{"compound": "a-In-Ga-O (In:Ga = 1:5) containing an Cl_i defect", "system": "where at charge -1 it settles as chloride, Cl forming a 2.54 Å bond to In and a 2.66 Å bond to Ga, Fermi level at the bottom of the conduction band, ½Cl2 as the reference state", "method": "HSE06", "remark": "a learned potential made the glass; not checked against measurements; one site in one model", "energy required to form the defect in charge state -1 [eV]": -0.65}
{"compound": "wurtzite Al0.67Sc0.33N with 8.33% La on the cation sublattice", "system": "(0001) film, biaxial strain ε = +2%, one quasi-random cation arrangement in an Al28Sc16La4N48 cell", "method": "r²SCAN+rVV10", "average Bader charge of Al [e]": 2.48, "average Bader charge of Sc [e]": 1.88, "average Bader charge of La [e]": 1.80, "average Bader charge of N [e]": -2.23}
{"compound": "perovskite compound KNbO3", "system": "(001) film at +2% biaxial strain, space group Amm2, pseudocubic axes a ≤ b, single domain at 0 K and fixed strain", "method": "LDA", "remark": "the same calculation in r2SCAN+rVV10 missed its lab check; the cell is polar, so this may be a frozen ferroelectric's response", "lowest principal static k-value": 20.9, "intermediate principal value of the static permittivity tensor": 31.2, "maximum static dielectric eigenvalue ε_max": 78.3}
{"compound": "amorphous indium gallium zinc oxide (In:Ga:Zn = 10:1:1 in atomic ratio) with interstitial hydrogen", "method": "r2SCAN", "remark": "a learned potential made the glass; probably too shallow; leaves out levels buried in the valence band", "standard deviation across sites of the occupied Kohn–Sham hydrogen level, in the -1 charge state [eV]": 0.15}